Simulation summary

When C12H14Cl4CuF2N2 (space group P21/c) is calculated with r2SCAN+rVV10, the avg. Bader vol. (N) is 12.7 Å³, the avg. Bader vol. (H) is 4.6 Å³, the avg. Bader vol. (Cu) is 10.7 Å³, the avg. Bader vol. (C) is 10.8 Å³, the avg. Bader vol. (Cl) is 28.1 Å³ and the avg. Bader vol. (F) is 15.9 Å³.

We ran r²SCAN on HfFeIrIn (space group F-43m) and found that its avg. Bader vol. (Hf) is 13.1 Å³, its avg. Bader vol. (Fe) is 14.0 Å³, its avg. Bader vol. (Ir) is 23.0 Å³ and its avg. Bader vol. (In) is 16.1 Å³.

When C23H38N2O (space group C2) is calculated with r2SCAN+rVV10, the avg. Bader vol. (C) is 7.8 Å³, the avg. Bader vol. (H) is 6.8 Å³, the avg. Bader vol. (O) is 18.8 Å³ and the avg. Bader vol. (N) is 11.2 Å³.

When ordered Sr0.8Ca0.2H2 (space group R-3m) is calculated with r²SCAN, the avg. Bader vol. (Sr) is 19.6 Å³, the avg. Bader vol. (Ca) is 14.5 Å³ and the avg. Bader vol. (H) is 14.7 Å³.

We ran r²SCAN on Y4Rh7P6 (space group Im-3m) and found that its avg. Bader vol. (Y) is 13.2 Å³, its avg. Bader vol. (Rh) is 16.6 Å³ and its avg. Bader vol. (P) is 17.2 Å³.

We ran r²SCAN on Mg4B6O12Se (space group I-43m) and found that its avg. Bader vol. (Mg) is 5.2 Å³, its avg. Bader vol. (B) is 1.2 Å³, its avg. Bader vol. (O) is 13.5 Å³ and its avg. Bader vol. (Se) is 40.8 Å³.

When RbKSiSe3 (space group C2/m) is calculated with r2SCAN+rVV10, the avg. Bader vol. (Rb) is 29.5 Å³, the avg. Bader vol. (K) is 22.2 Å³, the avg. Bader vol. (Si) is 8.6 Å³ and the avg. Bader vol. (Se) is 42.5 Å³.

When K2AgCuF6 (space group Fm-3m) is calculated with r2SCAN+U, the avg. Bader vol. (K) is 19.2 Å³, the avg. Bader vol. (Ag) is 15.7 Å³, the avg. Bader vol. (Cu) is 7.5 Å³ and the avg. Bader vol. (F) is 14.1 Å³.

When La4Au2O (space group Cmce) is calculated with r²SCAN, the avg. Bader vol. (La) is 24.9 Å³, the avg. Bader vol. (Au) is 38.8 Å³ and the avg. Bader vol. (O) is 13.4 Å³.

When Zr6RuPt (space group I4/mmm) is calculated with r²SCAN, the avg. Bader vol. (Zr) is 19.1 Å³, the avg. Bader vol. (Ru) is 23.4 Å³ and the avg. Bader vol. (Pt) is 25.2 Å³.

We ran r²SCAN on Sc3N2 (space group R-3m) and found that its avg. Bader vol. (Sc) is 13.2 Å³ and its avg. Bader vol. (N) is 14.7 Å³.

We ran r2SCAN+rVV10 on La4Sb2PSe (space group P2/m) and found that its avg. Bader vol. (La) is 23.7 Å³, its avg. Bader vol. (Sb) is 42.7 Å³, its avg. Bader vol. (P) is 34.8 Å³ and its avg. Bader vol. (Se) is 34.6 Å³.

We ran r²SCAN on LaMg2Ga2 (space group P4/mmm) and found that its avg. Bader vol. (La) is 25.3 Å³, its avg. Bader vol. (Mg) is 9.5 Å³ and its avg. Bader vol. (Ga) is 35.5 Å³.

When Rb2UCl5F (space group Cm) is calculated with r2SCAN+U, the avg. Bader vol. (Rb) is 30.1 Å³, the avg. Bader vol. (U) is 18.6 Å³, the avg. Bader vol. (Cl) is 35.6 Å³ and the avg. Bader vol. (F) is 19.7 Å³.

When Sr3GeO5 (space group I4/mcm) is calculated with r²SCAN, the avg. Bader vol. (Sr) is 16.4 Å³, the avg. Bader vol. (Ge) is 7.7 Å³ and the avg. Bader vol. (O) is 15.2 Å³.

When La3Co2Ni4 (space group C2/m) is calculated with r²SCAN, the avg. Bader vol. (La) is 22.0 Å³, the avg. Bader vol. (Co) is 17.8 Å³ and the avg. Bader vol. (Ni) is 18.4 Å³.

When Sr2Mg7 (space group R-3m) is calculated with r²SCAN, the avg. Bader vol. (Sr) is 24.4 Å³ and the avg. Bader vol. (Mg) is 30.4 Å³.

We ran r²SCAN on HfCoRuGa (space group F-43m) and found that its avg. Bader vol. (Hf) is 12.2 Å³, its avg. Bader vol. (Co) is 13.7 Å³, its avg. Bader vol. (Ru) is 18.3 Å³ and its avg. Bader vol. (Ga) is 12.8 Å³.

When YSc5Al6 (space group Immm) is calculated with r²SCAN, the avg. Bader vol. (Y) is 16.9 Å³, the avg. Bader vol. (Sc) is 12.8 Å³ and the avg. Bader vol. (Al) is 26.2 Å³.

When Zr3Ti2Al3 (space group P63/mcm) is calculated with r²SCAN, the avg. Bader vol. (Zr) is 18.9 Å³, the avg. Bader vol. (Ti) is 13.4 Å³ and the avg. Bader vol. (Al) is 23.4 Å³.

When LaPd10Cu2 (space group Fmmm) is calculated with r²SCAN, the avg. Bader vol. (La) is 19.8 Å³, the avg. Bader vol. (Pd) is 16.4 Å³ and the avg. Bader vol. (Cu) is 11.5 Å³.

We ran r2SCAN+rVV10 on Hf3VS8 (space group C2/m) and found that its avg. Bader vol. (Hf) is 11.9 Å³, its avg. Bader vol. (V) is 9.2 Å³ and its avg. Bader vol. (S) is 27.1 Å³.

When Pd15InBi4 (space group P4/mmm) is calculated with r²SCAN, the avg. Bader vol. (Pd) is 16.6 Å³, the avg. Bader vol. (In) is 15.0 Å³ and the avg. Bader vol. (Bi) is 18.7 Å³.

We ran r²SCAN on Ti10AuSb5 (space group I422) and found that its avg. Bader vol. (Ti) is 12.7 Å³, its avg. Bader vol. (Au) is 25.7 Å³ and its avg. Bader vol. (Sb) is 28.0 Å³.

When Cm5Nb2O12 (space group C2/m) is calculated with r²SCAN, the mean atomic basin volume of curium from Bader analysis is 17.6 Å³, the avg. Bader vol. (Nb) is 9.5 Å³ and the avg. Bader vol. (O) is 14.1 Å³.

We ran r²SCAN on BaMg2Au4Zn (space group R-3m) and found that its avg. Bader vol. (Ba) is 28.4 Å³, its avg. Bader vol. (Mg) is 6.3 Å³, its avg. Bader vol. (Au) is 30.1 Å³ and its avg. Bader vol. (Zn) is 12.3 Å³.

When SrSn4Se5 (space group Immm) is calculated with r2SCAN+rVV10, the avg. Bader vol. (Sr) is 19.1 Å³, the avg. Bader vol. (Sn) is 24.0 Å³ and the avg. Bader vol. (Se) is 32.4 Å³.

We ran r²SCAN on NaLiAlTi(PO4)3 (space group C2) and found that its avg. Bader vol. (Na) is 9.3 Å³, its avg. Bader vol. (Li) is 3.6 Å³, its avg. Bader vol. (Al) is 3.2 Å³, its avg. Bader vol. (Ti) is 6.7 Å³, its avg. Bader vol. (P) is 2.7 Å³ and its avg. Bader vol. (O) is 15.6 Å³.

We ran r²SCAN on Hf3Ni4Bi2Sb2 (space group I-42m) and found that its avg. Bader vol. (Hf) is 14.9 Å³, its avg. Bader vol. (Ni) is 16.6 Å³, its avg. Bader vol. (Bi) is 27.9 Å³ and its avg. Bader vol. (Sb) is 28.9 Å³.

When beta-Li3TaO4 (space group C2/c) is calculated with r²SCAN, the avg. Bader vol. (Li) is 3.0 Å³, the avg. Bader vol. (Ta) is 9.0 Å³ and the avg. Bader vol. (O) is 14.1 Å³.

We ran r²SCAN on Ru4Rh4Pt (space group I4/mmm) and found that its avg. Bader vol. (Ru) is 13.2 Å³, its avg. Bader vol. (Rh) is 13.8 Å³ and its avg. Bader vol. (Pt) is 16.2 Å³.

We ran r²SCAN on Cu14AuSn (space group Amm2) and found that its avg. Bader vol. (Cu) is 12.0 Å³, its avg. Bader vol. (Au) is 18.0 Å³ and its avg. Bader vol. (Sn) is 15.8 Å³.